PW6B95-D3(BJ)//ωB97X-D3(BJ) predicts that RhCl(CO)2 + N2O → RhOCl(CO)2 + N2 (O transfer, gas phase) (remark: the same calculation in ωB97M-V missed its lab check on activation energies) has an enthalpic barrier at 298 K from infinitely separated reactants along the singlet reaction path of 121.9 kJ/mol. r²SCAN+rVV10 predicts that a wurtzite Al0.67Sc0.33N(0001) film sandwiched between Ti-terminated TiN(111) electrodes under short-circuit conditions (8 cation planes thick, ordered alloy with zigzag chains of the rarer cation, rock-salt TiN strained to fit the film, abrupt single-domain model, with 1/3 N removed for each outermost cation at its top interface, polarized away from the top interface, planes counted from the interface that the polarization points away from) (remark: not checked against measurements; the electrode is strained by up to 5.6%) has a DOS at the Fermi level in cation layer 1 of 0.036 per eV per cation, a DOS at the Fermi level in cation layer 2 of 0.0050 per eV per cation, a DOS at the Fermi level in cation layer 3 of 0.00092 per eV per cation, a DOS at the Fermi level in cation layer 4 of 0.00011 per eV per cation, a DOS at the Fermi level in cation layer 5 of 0.00019 per eV per cation and a DOS at the Fermi level in cation layer 6 of 0.00093 per eV per cation. r²SCAN+rVV10//rev-vdW-DF2 gives the reaction SiN(C(CH3)(NCH(CH3)2))(CH(CH3)2)* → iPr-amd* + Si* on Co/Si-terminated CoSi(100) (iPr-amd: N,N'-diisopropylacetamidinate) (remark: the same calculation in rev-vdW-DF2 missed its lab check; no saddle, as the path falls straight to the products; the slab's lower magnetic state isn't used) a barrier along the proposed path, relative to the adsorbed reactant of 0.21 eV. r²SCAN+rVV10 predicts that polar orthorhombic (Pca21) ZrO2 with Y on 9.38% of the cation sites and V on 9.38% of the cation sites (stress-free, one quasi-random Zr26Y3V3O64 cell, single domain, axis 1 the long one and 3 along the polarization as counted from fluorite) (remark: not checked against measurements; the polar phase is strongly distorted) has a C44 of 51 GPa, a C55 of 16 GPa and a C66 of 59 GPa. r²SCAN+rVV10 predicts that an individual As atom on an uncovered InAs(110) substrate (remark: this method missed its lab check on barriers; a lower route may have been missed) has an activation energy for adatom hopping in the second easiest direction of 1.043 eV. r²SCAN+rVV10 gives a free-standing (001) film of 6 cation layers cut from monoclinic (P21/c) Hf0.5Zr0.5O2 (Hf and Zr in alternate planes, with 1 × (O added as a peroxide) on each face per 27 Å² cell) (remark: not checked against measurements) a ⟨q_Bader⟩ of cations in cation layer 1 (numbered from the higher-E_vac side) of 2.61 e, a ⟨q_Bader⟩ of cations in cation layer 2 (numbered from the higher-E_vac side) of 2.66 e, a ⟨q_Bader⟩ of cations in cation layer 3 (numbered from the higher-E_vac side) of 2.66 e, a ⟨q_Bader⟩ of cations in cation layer 4 (numbered from the higher-E_vac side) of 2.66 e, a ⟨q_Bader⟩ of cations in cation layer 5 (numbered from the higher-E_vac side) of 2.66 e and a ⟨q_Bader⟩ of cations in cation layer 6 (numbered from the higher-E_vac side) of 2.62 e. r²SCAN gives YRh4B4 in P42/nmc (r2SCAN structure) a ρ₀λ product along a (constant mean free path approximation) of 12.4 ×10⁻¹⁶ Ω m², a (ρ₀λ)_c, constant mean free path of 16.7 ×10⁻¹⁶ Ω m² and a ρ0λ from the directionally averaged conductivity in the constant-mean-free-path approximation of 13.6 ×10⁻¹⁶ Ω m². r²SCAN ΔSCF on r²SCAN+rVV10 geometries predicts that a surface Si atom (bonded to H, Si and Ge, and to O of the adsorbate; level with the adsorbate-free surface's top heavy atom) beside reacted Hf(OMe)4 (inserted into a surface Ge-Si bond) on Si0.5Ge0.5(100)-(2×1), with one H on each dimer atom (coverage 0.82 per nm²) (remark: its lab check passed, but had no case like this; one random arrangement of the alloy; other products may be lower) has an EB(Si 2p3/2) (adsorbate-free surface E_vac = 0, calibrated to one experimental line) of 105.27 eV, a Si 2p3/2 BE shift from the substrate signal of 1.32 eV, an initial-state term of ΔEB(Si 2p3/2) relative to the substrate line of 0.77 eV and a final-state relaxation term in BE(Si 2p3/2) − BE(substrate Si 2p3/2) of 0.55 eV. r²SCAN on HSE06 geometries gives Sn_Si-C_i in diamond cubic Si in Fd-3m (charge +1, spin 1/2, about Cs symmetry, nucleus: Si with 4 Si at 2.33 to 2.36 Å, 3.2 Å from the atom with the most spin, mean of 2 alike) (remark: sensitive to the k-mesh; rough, as it's sensitive to the k-mesh; the isotropic part lacks core polarization) a Fermi-contact hyperfine coupling a for silicon-29 of -31.9 MHz and a ²⁹Si anisotropic hyperfine parameter b (with A∥ = a + 2b) of -5.15 MHz. rev-vdW-DF2 predicts that the reaction Al(CH3CH(CH2)CH3)2(CH3)* → Al(CH3CH(CH2)CH3)2* + CH3* on Al-terminated γ-TiAl(110) (remark: this method missed its lab check) has a reaction barrier measured from the adsorbed reactant of 0.02 eV and an ETS relative to the gas-phase reactant of -1.19 eV. r²SCAN predicts that the point defect S_i in TiN in Fm-3m (kick-out configuration with S on the N site, in equilibrium with 1 bar H2S and 1 bar H2, provided no compound precipitates) (remark: not checked against measurements; the small cell strains the interstitial, raising its energy) has a base-10 logarithm of the solid solubility of sulfur at 100 °C in atoms per matrix atom of -103.9, a base-10 logarithm of the solid solubility of sulfur at 400 °C in atoms per matrix atom of -58.6 and a base-10 logarithm of the solid solubility of sulfur at 800 °C in atoms per matrix atom of -37.4. ωB97M-V//PBE0-D3(BJ) gives the gas-phase reaction HfBr(NMe2)3 → Hf(NMe2)3 + Br (remark: not checked against measurements) a reaction enthalpy for bond cleavage at 298 K of 477.9 kJ/mol, a ΔrG (298 K, 1 bar) of 436 kJ/mol, a ΔrG (500 K, 1 bar) of 406 kJ/mol and a ΔrG (700 K, 1 bar) of 377 kJ/mol. r²SCAN+rVV10 gives the reaction [C4H10O3P]* + Ru(PhEt)(Et-chd) → [C4H10O3P]Ru(PhEt)* + Et-chd (Ru(PhEt)(Et-chd) = (1-ethyl-1,4-cyclohexadiene)(ethylbenzene)ruthenium) at a full inhibitor layer of butylphosphonic acid (bound by BuPO3H2 + OH* → PC4H10O3* + H2O; 0.7 per nm²) on methylated amorphous SiO2 (a model of SiOCH), with 2.8 Si-CH3 and 1.4 OH per nm² (1.45 nm² cell) (remark: not checked against measurements; one patch of a glass that a learned potential made; the slab may have a lower form) a reaction energy including product desorption, relative to the separated reactants of 2.64 eV. harmonic transition-state theory on RPBE//rev-vdW-DF2 gives the reaction MoH2Cp2* → MoH2(Cp)* + (Cp)* on Si-terminated tetragonal MoSi2(112) (remark: the surface itself rearranges; DFT didn't follow the whole path) a log10(k_rev/s⁻¹) at 300 °C, per site at unit coverages of -5.8. PBEsol ΔSCF on r²SCAN+rVV10 geometries gives a surface Ga atom (bonded to 3 O, and to O of the adsorbate; 1.0 Å below the adsorbate-free surface's top heavy atom) beside adsorbed atomic O on amorphous InGaZnO4 with 6.9 OH per nm² (coverage 0.86 per nm²) (remark: its lab check passed, but had no case like this; one small patch, and a learned potential made the glass; the surface is metastable, as it has a lower form; a bond of the surface opens) a Ga 2p3/2 BE shift from the substrate signal of 0.42 eV. HSE06 ΔSCF on r²SCAN+rVV10 geometries gives a C atom (bonded to 3 H and S) of intact adsorbed MeSO3H on hydroxylated monoclinic HfO2(-111), with 2.3 terminal OH and 2.3 bridging OH per nm² (coverage 0.76 per nm²) (remark: not checked against measurements; at best metastable, as a reacted form is lower) a chemical shift ΔEb of the C 1s core level relative to C with 3 H and one S as bonded neighbours in an isolated CH3SO3H molecule of 0.12 eV. ωB97M-V//ωB97X-D3(BJ) gives the gas-phase dissociative electron attachment e⁻ + ZnMe(NSi2H6) → ZnMe + NSi2H6⁻ (remark: not checked against measurements) a thermochemical threshold Eth(0 K) of 1.10 eV. r²SCAN with a full core hole gives an O atom (neighbours Ga at 1.85 Å (which has 4 O), Zn at 2.03 Å (4 O), In at 2.13 Å (5 O); 3.26 Å from the defect) at an O vacancy (charge +2; the missing O was bonded to 3 In; nearest metals In at 2.3 Å, In at 2.5 Å, In at 3.0 Å, In at 3.2 Å and In at 3.3 Å) in amorphous multicomponent oxide with In, Ga and Zn cations in a mole ratio of 5:1:6 (spectrum broadened by 1 eV, photon energies calibrated using the experimental ZnO peak) (remark: not checked against measurements; a learned potential made the glass; includes a lasting rearrangement of the glass) a maximum cross-section σ_max of the 1st of 2 O K-edge absorption peaks of 1.02 Mb and an O K-edge XANES peak height (absolute cross section, 2nd of 2 peaks) of 0.80 Mb. optB88-vdW//r²SCAN+rVV10 predicts that the reaction O-H* + MoCl5 → O-MoCl4* + HCl at a full inhibitor layer of (dimethylamino)trimethylsilane (bound by SiMe3(NMe2) + H* → SiC3H9* + C2H7N; 2.7 per nm²), less one molecule per cell, on model native oxide of W: a-WO3, 4.1 OH nm⁻² (A = 1.46 nm² per cell) (remark: not checked against measurements; a product has no bond to the surface, and might desorb; a surface atom is drawn up, over an unknown barrier; may be too low, as electrons probably enter the slab's coarsely sampled conduction band; one patch of a glass that a learned potential made) has a reaction energy to the adsorbed products, relative to the separated reactants of -0.76 eV and a reaction energy including product desorption, relative to the separated reactants of -0.35 eV. PBEsol ΔSCF on r²SCAN+rVV10 geometries gives a C atom (bonded to 3 H and C; C-C 1.52 Å) of intact adsorbed ZnEt2 on bare Mo(110) surface (adsorbate coverage of 0.89 per nm²) (remark: its lab check passed, but had no case like this; at best metastable, as a reacted form is lower) a C 1s BE (vs. EF, one-point calibration to experiment) of 284.47 eV. transition-state theory on rev-vdW-DF2//r²SCAN+rVV10 gives the reaction RuO4 → RuO4* (between the inhibitors) at a full inhibitor layer of butanal (bound by butanal → C4H7O* + ½ H2; 3.8 per nm²) on pristine Ru(0001) (1.57 nm² surface unit cell, gas-phase pressure of 10 Pa) (remark: not checked against measurements; from a constrained structure, not a true saddle; the adsorbed precursor is ionized, so this holds only at about one per cell; the inhibitors move aside, over an unknown barrier; the top may be a constrained point on the way into the layer; with estimated vibrations) a log10(k/s⁻¹) from the adsorbed state at 250 °C of 5.3. RPBE on r²SCAN geometries predicts that Ru on W's site in WN in Pm-3m (rich limits set by the pure elements or spontaneous vacancies, ignoring other compounds) (remark: not checked against measurements) has an E_sol(Ru), W-rich, μ_Ru = E_bulk(Ru) of 1.39 eV and an E_sol(Ru), N-rich, μ_Ru = E_bulk(Ru) of 0.92 eV. transition-state theory on optB88-vdW//r²SCAN+rVV10 predicts that the reaction C5H13O3Si* + H2 → C5H14O3Si + H* at a full inhibitor layer of trimethoxy(propyl)silane (bound by Si(nPr)(OMe)3 + H* → SiC5H13O2* + CH4O; 1.6 per nm²) on amorphous Ta2O5 with 4.7 OH per nm² (1.27 nm² cell, gas at 10 Pa) (remark: r2SCAN+rVV10 missed its lab check on layers' densities and losses; one patch of a glass that a learned potential made; the slab has a lower form; with estimated vibrations) has an activation energy for reaction out of the adsorbed state from the Arrhenius equation at 250 °C of 1.93 eV, a log10(k/s⁻¹) from the adsorbed state at 250 °C of -6.8, an EA (Arrhenius) for volatile product desorption at 250 °C of 1.36 eV, a log10 of the rate coefficient for desorption of the gaseous product in s⁻¹ at 250 °C of 7.5 and a log10 of the reactive sticking probability at 250 °C of -26.4. B2GP-PLYP-D3(BJ)//ωB97X-D3(BJ) gives the gas-phase dissociative electron attachment e⁻ + Ta(NtBu)(NEt2)3 → Ta(NEt2)3 + NtBu⁻ (remark: not checked against measurements) a thermochemical threshold Eth(0 K) of 6.29 eV.